Computed values

Formula, System, Functional, Fe–O nearest-neighbour bond length for charge +1 [Å], "Fe off-site displacement, q = +1 [Å]", Fe–O nearest-neighbour bond length for charge 0 [Å], "Fe off-site displacement, q = 0 [Å]", Fe–O nearest-neighbour bond length for charge -2 [Å], "Fe off-site displacement, q = -2 [Å]"
YAG (Y3Al5O12), Fe substitutional on Y (Fe_Y), r²SCAN, 1.96, 0.45, 2.11, 0.39, 2.17, 0.46